| Crystal | Space group | Case | Method | Remark | Result |
|---|---|---|---|---|---|
| Cs2TeS2 | Cmc21 | - | HLE16 | - | computed energy gap 1.75 eV |
| CsAsF6 | R-3m | - | GGA-PBEsol | - | Debye characteristic temperature from elastic data 141.9 K |
| intermetallic ScPtAg | I4mm | - | HSE | - | volume per atom 17.9 Å3/atom |
| zirconium scandium carbide (Zr4Sc2C3) | C2/m | - | HSE | - | density of states within about 0.4 eV of the Fermi energy 0.443 states/eV per atom; highest phonon frequency at q = 0 for the cell used in the calculation 587.2 cm-1; formation energy referenced to the R-3m phases of Sc2C and Zr2C 11.12 meV atom⁻¹ |
| GeBiSe3 | P-31m | - | MACE-MPA-0+D3(BJ) (machine-learned potential) | - | elastic stiffness coefficient c44 12.20 GPa; highest phonon frequency at q = 0 for the cell used in the calculation 292.4 cm-1; VRH Poisson's ratio 0.285 |
| PbCdSSe | P-6m2 | - | HSE | - | computed energy gap 1.09 eV |
| GeSi3 | R3m | (0001) in-plane biaxial strain of +0.8% | vdW-DF3-opt1 | - | volume per atom 21.0 Å3/atom |
| cadmium mercury sulfide (Cd4HgS5) | I-4m2 | - | GGA-PBEsol | doubtful | low-frequency dielectric constant 12.1 |